Computed values

Compound & Symmetry & Functional & Remark & max. polar LO freq. [cm⁻¹] \\
\hline
MnScF7 & P21 & r²SCAN+U and HSE06 & - & 768 \\
CaW2O6 & C2/m & r²SCAN+U and HSE06 & - & 774 \\
K₂SiAs₂ & Ibam & r²SCAN and r²SCAN+rVV10 & - & 407 \\
EuBi₂O₄Cl & P4/mmm & r²SCAN and HSE06 & - & 537 \\
clinopyroxene CaFeGe₂O₆ & - & r²SCAN+U and HSE06 & - & 874 \\
lithium tellurite (Li₂TeO₃) & C2/c & r²SCAN and r²SCAN+rVV10 & - & 817 \\
zirconium germanate (ZrGeO₄) & I4₁/amd & DFT-r2SCAN & - & 897 \\
AsTeSe2 & P1 & r²SCAN and r²SCAN+rVV10 & - & 272 \\
MnCl₂·2H₂O & C2/m & r²SCAN+U+rVV10 and HSE06 & has imaginary modes & 3663 \\
K₅Pr₄Si₄O₁₆F & I-4 & DFT-r2SCAN & - & 988 \\
Li₂Ga₂GeS₆ & Fdd2 & DFT-r2SCAN & - & 426 \\
CaMg2CrN4 & Pmn21 & DFT-r2SCAN & - & 907 \\
CsV3[BP2O8(OH)2]2·2H2O & C2/m & r²SCAN+U and HSE06 & - & 3515 \\
ScIn₂CrS₆ & R3 & r²SCAN and PBEsol+U & - & 361 \\
CaSc₂ZrO₆ & R3 & DFT-r2SCAN & - & 711 \\
Pd₃V₂S₈ & P-3m1 & r²SCAN and r²SCAN+rVV10 & - & 589 \\
hexagonal TlNiF₃ & - & r²SCAN+U and HSE06 & - & 479 \\
CdSb₂ & I4₁22 & r²SCAN and r²SCAN+rVV10 & - & 169 \\
Co₅GaS₈ & F-43m & r²SCAN+U and HSE06 & - & 399 \\
Cs2Pb(NO3)2Cl2 & I41/amd & DFT-r2SCAN & - & 1499 \\
CuSbF₇ & Imma & r²SCAN and HSE06 & - & 727 \\
Cd₂SeS & P-4m2 & r²SCAN and r²SCAN+rVV10 & - & 284 \\
Ba2La2CoTe2O12 & R-3 & r²SCAN+U and HSE06 & - & 725 \\
SrNbVO6 & P3 & DFT-r2SCAN & - & 838 \\
W₃Te₄Se₂ & P3m1 & r²SCAN and r²SCAN+rVV10 & - & 293 \\
SnMoO₄ & Cmmm & r²SCAN+U and HSE06 & - & 767 \\
RbCaF3 & Pm-3m & DFT-r2SCAN & - & 501 \\
Zn2InPN4 & Pmn21 & DFT-r2SCAN & - & 959 \\
RbGdO2 & R-3m & r²SCAN and HSE06 & - & 501 \\
Bi2FeTiO6 & P1 & r²SCAN+U and HSE06 & - & 692 \\
Y₂GeMoO₈ & I-4 & DFT-r2SCAN & - & 885 \\
cesium hexafluoroplatinate(IV) (Cs₂PtF₆) & P-3m1 & DFT-r2SCAN & - & 593 \\